Computed values

compound  theory  remark  thermochemical onset at 0 K [eV]
dissociative (e,2e) reaction of gas-phase NbCl5(PH3) leading to neutral NbCl4(PH3) and the Cl⁺ ion  PBE0-D3(BJ)//ωB97X-D3(BJ)  not checked against measurements  15.89
gas-phase dissociative ionization e⁻ + Ti(NH2)(NMe2)2 → Ti(NH2)(NMe2) + NMe2⁺ + 2 e⁻  ωB97M-V//ωB97X-D3(BJ)  not checked against measurements; a structure keeps a stray imaginary mode; a ground state's spin is unsure; the ion is taken intact, though it has a lower isomer  12.36